First-principles data

Compound	Symmetry	Case	Method	Result
NbAlSe2I5	C2/m	H at an interstitial site	r2SCAN+rVV10, against HSE06's band edges	defect's donor level, below the conduction-band bottom 1.69 eV; defect's acceptor level, above the valence-band top 0.29 eV; defect's deepest level, from the nearer band edge 0.29 eV; formation energy of interstitial H⁺ at the valence-band top 1.39 eV
La3SiN (210)	Pm-3m	-	r²SCAN	surface energy 0.91 J/m²